Computed values

Q: What does RPBE//rev-vdW-DF2 give for the reaction O2* → 2 O* on Ru(10-15) precovered with 2.4 Me-amd per nm² (1.69 nm² cell, Me-amd: N,N'-dimethylacetamidinate) (remark: any barrier to entering the layer is left out)?
A: The transition-state energy referenced to the vapour-phase reactant is -0.77 eV.

Task: estimate the rev-vdW-DF2 result for oxygen diffusion from below toward the Cu(111) surface (the most weakly bound atom of an adsorbed layer of 5.9 O atoms/nm² (3 per cell), with the others left on the surface, from its most stable site up to 2.15 Å deep to that on the surface) (remark: not checked against measurements; a host atom moved far off its site; rough, as the saddle is mainly a motion of other atoms; the saddle leads to a state with another adatom moved).
Answer: shift in activation energy due to zero-point vibrations -0.02 eV